Computed values

the isolated neutral Ar–Pb diatomic system (minimum-energy electronic state among those found) was studied in scalar-relativistic r2SCAN, where its energy of the HOMO with the atoms 0.3 Å apart equals -4.38 eV, its energy of the HOMO with the atoms 0.35 Å apart equals -3.88 eV, its energy of the HOMO with the atoms 0.4 Å apart equals -3.65 eV, its energy of the HOMO with the atoms 0.45 Å apart equals -1.85 eV, its energy of the HOMO with the atoms 0.5 Å apart equals -2.95 eV and its energy of the HOMO with the atoms 0.6 Å apart equals -3.54 eV.
Within LAK on r2SCAN geometries, C-doped GaAs (F-43m, 6.9×10²⁰ cm⁻³, 3.12% of As sites substituted) (periodically doped with neutral impurities, r2SCAN cell parameters from before doping, excluding SOC) (remark: not checked against measurements) is found to have a doping-induced valence band edge shift (aligned at the host cores) of 0.037 eV, a VBM spectral weight of 98 %, a C-projected weight of the valence-band edge of 1.8 %, a conduction-band shift ΔEc relative to the undoped crystal, aligned at the host cores of -0.171 eV, a remaining spectral weight at the bottom of the conduction band of 77 % and a CBM weight on C of 3.8 %.
gaseous Mo(CO)2(PF3) (name: dicarbonyl(trifluorophosphine)molybdenum) was studied in r2SCAN-D4//ωB97X-D3(BJ) (remark: not checked against measurements), where its ionisation energy (vertical) equals 8.42 eV, its IP_ad equals 8.13 eV, its EA_v equals 1.36 eV, its adiabatic electron affinity (EA_a) equals 1.50 eV and its anion vertical electron detachment energy (VEDE) equals 1.54 eV.
Within hybrid DFT (HSE06), interstitial H near the HfO2/Si(001) interface (0.3 Å into the Si from interface 1, the upper (001) face of Si against HfO2, bonded to 1 O at charge +1, bonded to 2 Hf at charge -1) (remark: one site in one model; its depth differs with its charge) is found to have a net spin moment, q = +1 of 0.00 μB, a shortest bond length of the H atom, to O, charge state +1 of 0.961 Å and a q_IAO(H), charge state +1 of 0.38 e.
A Co atom (bonded to 7 C) of intact adsorbed CoCp(CO)2 on clean (0001) face of Al2O3 in the alpha phase (adsorbed at a surface density of 0.73 × 10¹⁴ per cm²) was studied in r2SCAN ΔSCF on r2SCAN+rVV10 geometries (remark: its lab check passed, but had no case like this; its calibration, in a metal, may not carry over; less sure, as electrons probably drifted into a level that the hole pulls down; less sure for a transition metal in a compound), where its BE(Co 2p3/2) relative to E_vac of the surface prior to adsorption (single-line experimental calibration) equals 787.06 eV.
Within HSE06-D3(BJ)//r2SCAN+rVV10, the reaction SiH2Cl* → SiHCl* + H* (decomposition of an adsorbed fragment; the group's H moves to a surface Si atom that is three or more bonds from its site, and its Si atom bonds to a surface Si atom that is two bonds from its site) at the two atoms of one dimer (Si-SiH2Cl and Si-Cl) on otherwise clean 2×1-reconstructed Si(001) under an in-plane strain of −1.5% (A = 2.29 nm² per surface cell) (remark: r2SCAN+rVV10 missed its lab check on barriers; a lower path may exist) is found to have a ΔE‡ of 1.61 eV and a backward reaction barrier of 2.45 eV.
Within rev-vdW-DF2//r2SCAN+rVV10, HCl on fluorinated monoclinic ZrO2(001) with F_br at 7.5 nm⁻² (coverage 0.93 per nm², reacted: split into Cl (on Zr) and H (on O), 1 Cl-H bond opened) (remark: not checked against measurements) is found to have a reactive adsorption energy E_ads vs. gas-phase adsorbate (more negative = stronger binding) of -1.08 eV.
an N-terminated rock-salt TiN(111) barrier layer of 11 atomic planes between fcc Rh(111) leads (stack listed bottom to top, 9:7:9 surface unit cells, maximum strain 1.2%, twist between close-packed rows of successive crystals 19° then 19°, leads twinned) was studied in DFT (r2SCAN) (remark: an idealized interface), where its interlayer distance from the underlying Rh to the TiN equals 1.88 Å, its d_min(Rh-N) between the bottom Rh and the TiN equals 1.98 Å and its d_min(Rh-Ti) between the bottom Rh and the TiN equals 2.92 Å.
the gas-phase DEA reaction MoH2F3 + e⁻ → MoH2F2⁻ + F was studied in CCSD(T)//ωB97X-D3(BJ) (remark: not checked against measurements; a ground state's spin is unsure), where its reaction threshold energy from thermochemistry at 0 K equals 2.93 eV.
Within r2SCAN+rVV10, Bi-doped monoclinic HfO2 (P21/c) with Bi on 12.5% of cation sites and charge-compensating vacancies on 3.12% of O sites (zero stress, one Hf28Bi4O62 special quasirandom structure (SQS)) is found to have a mean strain-clamped static permittivity, electronic plus ionic of 19.9, a smallest principal component of the clamped static dielectric tensor of 16.3, a middle eigenvalue of the static dielectric tensor at fixed strain of 20.0 and a highest principal component of the static clamped-strain permittivity of 23.3.
Within r2SCAN with semicore states, an O atom (bonded to 2 In, 1 Ga and 1 Zn at 1.92 to 2.36 Å) in a-InGaZnO4 (low density, 4.75 g/cc) (quenched structure 3, no defects) (remark: such values missed their lab check; a learned potential made the glass) is found to have a C_Q(¹⁷O) of 3.43 MHz.
Within DFT (r2SCAN), the Ru adatom on the Al-terminated RuAl(111) surface (CsCl structure) (bulk-truncated surface, most stable termination) (remark: not checked against measurements; uses lower magnetic states in which it wasn't relaxed; this ideal face wouldn't be stable in equilibrium) is found to have a 300 °C effective formation energy referred to the bulk crystal at stoichiometry of 0.29 eV.
cyclo[C(CH2)CHCHCHCHCH]* → cyclo[C(CH)CHCHCHCHCH]* + H* on Mo(110) was studied in harmonic transition-state theory on rev-vdW-DF2 (remark: this method missed its lab check on barriers), where its lg(k_fwd/s⁻¹) at 200 °C equals 6.1, its lg(k_fwd/s⁻¹) at 300 °C equals 7.3, its lg(k_fwd/s⁻¹) at 400 °C equals 8.2 and its log10(k_rev/s⁻¹) at 300 °C, per site at unit coverages equals 5.4.
Within DD-r2SCAN, a Li dopant on a Hf site (LiHf) in monoclinic HfO2 in P21/c (net spin moment: 1 μB for charge -2, 0 μB for charge -3) (remark: one charge is never the lowest (negative U); the host also self-traps holes; such values missed their lab check) is found to have an optical ionization energy (vertical) for hole detrapping from charge -2 of 3.49 eV.
Within HSE06 ΔSCF on r2SCAN+rVV10 geometries, an O atom (in C3H11HfO3Si; bonded to H and Hf; accepting an H bond from O; one of 2 alike) of the adsorbed product of the step Hf-O-H* + SiMe3(NMe2) → Hf-O-SiMe3* + HNMe2 (earlier: HfCl4 binds at O-H and loses Cl as HCl, then H2O replaces the grafted group's Cl with OH, releasing HCl (three times)) on α-cristobalite SiO2(101) with 4.9 single silanols per nm² (coverage 0.61 per nm²) (remark: not checked against measurements; the product may have lower forms) is found to have an O 1s CLS relative to O coordinated to 2 H in an isolated H2O molecule of -2.27 eV.
the aqueous conversion of [Bi(HO2)(OH)(H2O)3]⁺ (roughly square pyramidal, singlet, ligand bound by 1 O, protonated at O) to [Bi(HO2)(OH)(H2O)2]⁺ (seesaw, singlet, ligand bound by 1 O, protonated at O) (balanced by liquid water; ligand, in any protonation state: peroxide) was studied in r2SCAN-D4/SMD//B3LYP-D4 with no outer waters (remark: not checked against measurements), where its standard Gibbs free energy change at 25 °C equals -4.9 kJ/mol.
Within ωB97X-D3(BJ), gaseous IrCp(cod)⁺ (doublet, cation of: (1,5-cyclooctadiene)(cyclopentadienyl)iridium) is found to have a zero-point energy of 7.380 eV.
initially bare Al(100), after adsorbing 0.8 Cl per nm² (1.27 nm² cell) was studied in r2SCAN+rVV10, where its no. of broken back bonds (whole cell) equals 0.0.
Within ωB97M-V//ωB97X-D3(BJ), the gas-phase dissociation WF5(NHtBu)⁺ → WF4(NHtBu)⁺ + F (remark: not checked against measurements; the ion is at best metastable) is found to have a fragmentation energy at 0 K of 2.88 eV.
Within PBE0-D3(BJ), gaseous [VF4]2 (remark: a ground state's spin is unsure) is found to have a smallest V-F interatomic distance, central atom to ligand of 1.703 Å, a longest V-F bond length, centre to ligand of 2.145 Å, an IAO partial charge of the central V atom of 1.79 e, a Bader charge of the central V atom of 2.39 e and an interatomic distance between the two central atoms of 3.181 Å.
Within DFT (r2SCAN), the 11 non-hydroxyl O atoms (those within 4 Å of the defect) at interstitial H (charge +1; as a hydroxyl; nearest metals In at 2.5 Å, In at 2.7 Å, In at 2.7 Å, Zn at 2.8 Å and Zn at 2.9 Å) in amorphous In-Zn oxide (In:Zn = 1:1) (remark: not checked against measurements; a learned potential made the glass; includes a lasting rearrangement of the glass; without the cell's charged background, about 0.2 eV higher per unit of positive charge) is found to have an average initial-state O 1s core-level binding energy shift relative to the same atoms in the defect-free structure of 0.07 eV.
An H atom (of a hydroxyl; nearest O at 1.005 and 1.63 Å; its O has Ga at 1.90 Å (which has 4 O), Zn at 1.99 Å (4 O), Zn at 2.19 Å (4 O)) at interstitial H (charge -1; as a hydroxyl; nearest metals Ga at 2.4 Å, Zn at 2.4 Å, Ga at 2.7 Å, Ga at 2.9 Å and Ga at 2.9 Å) in amorphous gallium zinc oxide with an atomic Ga:Zn ratio of 2:1 was studied in HSE06 on r2SCAN geometries (remark: such values missed their lab check, which had only other elements; a learned potential made the glass; metals trap two of the electrons, and in HSE06 such forms are almost never as stable as charge +1; includes a lasting rearrangement of the glass), where its ²H quadrupole coupling constant C_Q equals 0.181 MHz and its quadrupolar asymmetry parameter ηQ equals 0.04.
Within scalar-relativistic r2SCAN, the isolated neutral Cr–Pd diatomic system (lowest-lying state found, measured from the free-atom dissociation limit) (remark: not checked against measurements) is found to have an E_int at R = 1.2 Å of 43.49 eV, an E_int at R = 1.3 Å of 26.65 eV, an E_int at R = 1.4 Å of 16.37 eV, an E_int at R = 1.5 Å of 9.558 eV, an E_int at R = 1.6 Å of 5.065 eV and an E_int at R = 1.8 Å of 0.526 eV.
an extra In atom in amorphous Ru50Ta50 (relaxed from the largest voids, mean over sites) was studied in RPBE on r2SCAN geometries (remark: not checked against measurements; a learned potential made the glass; some hops don't start from their lowest state), where its dissolution energy at the saddle point of the lowest-barrier hop, relative to bulk In equals 2.66 eV.
Within r2SCAN+rVV10, a single Ru adatom on the Cu_0.75Bi_0.25 top layer of Cu(111) (remark: the adatom is metastable, as it's lower once it enters or rearranges the surface; functionals disagree on its spin; the added element's arrangement is assumed) is found to have a distance to the closest Cu atom at the energetically most favorable site of 2.50 Å, an adatom height at the lowest-energy site, relative to the outermost atom of the clean surface of 0.93 Å, a Bader charge in the most favourable adsorption site of -0.07 e and an absolute Hirshfeld spin moment of the adatom at its most stable site of 1.97 μB.
Within B2GP-PLYP-D3(BJ)//ωB97X-D3(BJ), the unimolecular decomposition of C5F12(g) to CF3CF2CF2CF2CF2(g) and F(g) (parent molecule: perfluoropentane) (remark: not checked against measurements) is found to have a dissociation energy at 0 K of 5.17 eV.
the second transition state in the aqueous cleavage of the Si-O bond of Si(OSiH3)F2-OSiH3 (a cluster model of SiO2) by HF with acetic acid (3 further explicit waters, etchant at 1 mol/L, its parts already together, associative path; at this point: Si-O breaks and H transfer) was studied in ωB97M-V/SMD//B3LYP-D4, where its Wiberg bond order between the central Si and the leaving O equals 0.22, its intrinsic atomic orbital (IAO) charge on the Si center equals 2.06 e and its leaving O atom charge (IAO) equals -0.88 e.
The removal of one surface atom as GeO(g) on initially unpassivated, dimerized germanium (100) in the buckled p(2×2) structure, after adsorbing 18.8 oxygen atoms per nm² (surface area of 1.28 nm² per cell) was studied in HSE06//r2SCAN+rVV10 (remark: not checked against measurements; a rebuilt layer, which a real surface needn't reach; an upper bound), where its removal energy at the easiest site found, with any ligands taken from the surface equals 3.47 eV.
Mn on Si's site in 3C-SiC in F-43m (in the growth that favours it most, with chemical potentials relative to the elements of -0.39 eV for Mn and -0.59 eV for Si) was studied in r2SCAN with HSE06 band edges (remark: not checked against measurements), where its energy of formation for net charge +1 with the electron chemical potential at the VBM equals 1.06 eV, its energy of formation for net charge 0 with the electron chemical potential at the VBM equals 2.61 eV, its energy of formation for net charge -1 with the electron chemical potential at the VBM equals 4.61 eV, its energy of formation for net charge -2 with the electron chemical potential at the VBM equals 7.09 eV and its midgap formation energy equals 2.18 eV.
Within PBE0-D3(BJ)//ωB97X-D3(BJ), the gas-phase silylation Ni(CH2CHCH2)Cp + SiH4 → Ni(SiH3)Cp + CH3CHCH2 (remark: not checked against measurements; part of the path wasn't followed, so the barrier may be higher) is found to have an activation enthalpy at 298 K relative to the separated reactants on the singlet surface of 69.5 kJ/mol.
An O–O defect pair (O_i–O_i) in β-Si3N4 in P63/m (charge -1, spin 1/2, about C1 symmetry, nucleus: N with 3 Si at 1.68 to 1.73 Å, 2.39 Å from the atom with the most spin) was studied in r2SCAN on HSE06 geometries (remark: in a test radical the isotropic part was over 25% off the all-electron value), where its ¹⁴N Fermi contact hyperfine constant equals 20.1 MHz and its ¹⁴N anisotropic hyperfine constant b (A∥ = a + 2b) equals 3.98 MHz.
One impact of a neutral 14.3 eV Xe atom on clean Pt(111) surface (target at 0 K, bombarded at 45° to the normal, line of incidence 1.31 and 1.61 Å from two Pt atoms in the top surface plane, depth zero at the highest host atom, negative on the vacuum side) was studied in r2SCAN molecular dynamics (remark: one trajectory, not a mean), where its potential energy gained by the system at time 324.6 fs equals 2.71 eV.